Q: What does r2SCAN give for an In atom (bonded to 5 O and 1 H; to 6 O without the defect; 2.01 Å from the defect) at an O vacancy holding one H (charge -1; as H on metal; the missing O was bonded to 3 In; nearest metals In at 1.9 Å, In at 2.0 Å, In at 2.4 Å, In at 3.0 Å and Ga at 3.5 Å) in amorphous In-Ga-Zn-O (In:Ga:Zn = 3:2:1) (remark: not checked against measurements; a learned potential made the glass; metals trap two of the electrons, and in HSE06 such forms are almost never as stable as charge +1; without the cell's charged background, about 0.2 eV higher per unit of positive charge; with the core hole its sign may differ)?
A: The initial-state In 1s core-level shift (CLS) from the mean In binding energy in the defect-free film is -0.29 eV and the In 1s BE shift (initial state only, same atom, defective minus pristine) is 0.17 eV.

Task: estimate the HSE06 on r²SCAN geometries result for an O atom (bonded to 3 In and 1 Zn; 3.66 Å from the defect) at an O vacancy (charge 0; the missing O was bonded to 1 In, 1 Ga and 2 Zn; nearest metals Ga at 1.4 Å, Zn at 1.6 Å, Zn at 1.7 Å, In at 2.7 Å and Zn at 3.3 Å) in amorphous In-Ga-Zn-O (In:Ga:Zn = 5:1:6) (remark: such values missed their lab check; a learned potential made the glass).
Answer: ¹⁷O quadrupole coupling constant (C_Q) -2.17 MHz

Q: What does harmonic transition-state theory on rev-vdW-DF2 give for SiH2I2* → SiHI2* + H* on Cl-precovered, Si-terminated Mo3Si(110) (8.9 Cl/nm²) (simulation cell of 1.35 nm² in the surface plane) (remark: this method missed its lab check on clean surfaces' barriers; the surface itself rearranges; the barrier may be too high, as the path starts above the reactants' lowest state; the layer rearranges into a higher form than its reference, and a lower one may exist)?
A: The log10 of the site-normalized backward rate constant in s⁻¹ at unit coverages, 300 °C is -1.8.

Q: What does r²SCAN on HSE06 geometries give for the tantalum–scandium complex (Ta(Hf)–Sc(Hf)) in monoclinic HfO2 (charge +1, spin 1/2, about C1 symmetry, nucleus: Sc with 7 O at 2.05 to 2.31 Å, part of the defect, 2.19 Å from the atom with the most spin) (remark: transition-metal guests' couplings missed their lab check)?
A: The isotropic ⁴⁵Sc hyperfine coupling constant A_iso is -13.8 MHz and the axial ⁴⁵Sc HFC parameter b (A∥ = A_iso + 2b) is -0.31 MHz.

Task: estimate the harmonic transition-state theory on rev-vdW-DF2 result for the reaction SiH3CH3* → SiH2CH3* + H* on Ru/Si-terminated CsCl-type RuSi(110) precovered with 6.2 CO per nm² (0.97 nm² cell) (remark: this method missed its lab check on clean surfaces' barriers).
Answer: log10 of the site-normalized backward rate constant in s⁻¹ at unit coverages, 300 °C 4.7 and log10(reaction probability per collision from the gas) at 300 °C, site blocking by the layer ignored -0.3

Q: What does HSE06 give for near-interfacial O_i defect in an a-Al2O3/a-InGaZnO4 stack (0.9 Å from interface 2 in a-Al2O3, bonded to 2 O for q = +2 and to 3 Al for q = -2) (remark: one site in one model; not converged with the cell's size; this method missed its lab check; includes rebonding)?
A: The mass-weighted distortion ΔQ (0/-2) is 12.4 amu^½ Å.

Task: estimate the B3LYP-D4/C-PCM result for the third transition state in the aqueous cleavage of the Ga-P bond of Ga(OH)2(H2O)-PH2 (a cluster model of GaP) by H3PO4 (4 further explicit waters, etchant at 1 mol/L, a path on which the metal first binds the new group; at this point: Ga-P breaks).
Answer: interatomic distance r(Ga-P) for the bond to the departing group 3.100 Å and magnitude of the imaginary vibrational frequency 61 cm⁻¹

Q: What does LAK on r²SCAN geometries give for a Ga atom (bonded to 4 O; 3.66 Å from the defect) at an O vacancy holding one H (charge -1; as H on metal; the missing O was bonded to 1 Ga and 3 Zn; nearest metals Zn at 1.9 Å, Zn at 2.0 Å, Ga at 2.1 Å, Zn at 2.7 Å and Ga at 2.8 Å) in amorphous In-Ga-Zn-O (In:Ga:Zn = 1:3:6) (remark: such values missed their lab check; a learned potential made the glass; metals trap two of the electrons, and in HSE06 such forms are almost never as stable as charge +1)?
A: The quadrupole interaction constant C_Q of the ⁷¹Ga nucleus is 15.3 MHz.

Task: estimate the r²SCAN-D4/SMD//B3LYP-D4 result for H3O⁺-mediated acidic hydrolysis of the Si-H bond of Si(SiH3)F2-H in water (model of silicon) (3 additional explicit water molecules, 1 M etchant, associative mechanism) (remark: this method missed its lab check; no saddle was found, so a constrained structure stands in for it; probably too high, as the hydronium must stay beside the bond).
Answer: ΔG_TS1 relative to the sum of the isolated reactants (Si–O bond making, T = 25 °C) 53.1 kJ/mol

Q: What does binary-encounter-Bethe (BEB) theory on G0W0 levels//ωB97X-D3(BJ) give for gaseous CFCl2 (name: dichlorofluoromethyl radical) (remark: not checked against measurements)?
A: The total ionization cross section at an incident electron energy of 70 eV is 9.12 Å², the total ionization cross section at an incident electron energy of 100 eV is 9.05 Å², the total ionization cross section at an incident electron energy of 200 eV is 7.38 Å², the total ionization cross section at an incident electron energy of 500 eV is 4.42 Å² and the total ionization cross section at an incident electron energy of 1000 eV is 2.70 Å².

Task: estimate the r2SCAN result for Ni migration by the vacancy mechanism in Ti (P63/mmc) (on Ti's site, paired with a vacancy of Ti) (remark: not checked against measurements).
Answer: binding energy of the solute–vacancy pair (positive values mean binding) 0.18 eV

Task: estimate the PBEsol result for the anatase polymorph of TiO2 with 1 Mg and 1 W incorporated substitutionally at Ti sites for every 16 formula units (lowest-energy atomic arrangement found, Pmm2 after optimization at zero stress, referred to ideal anatase axes a ≤ b) (remark: the same calculation in PBEsol on the r2SCAN+rVV10 structure missed its lab check).
Answer: optical dielectric constant along the a axis 6.55, optical dielectric constant along the b axis 6.46 and electronic (ion-clamped) permittivity along c 5.92